HSE06 on r²SCAN geometries run on amorphous InGaZnO4 of low density (4.75 g/cm³), Zn atom (bonded to 4 O at 1.89 to 2.09 Å), defect-free, quenched sample 8 (remark: such values missed their lab check; a learned potential made the glass) finished: QCC C_Q for Zn-67 = 25.9 MHz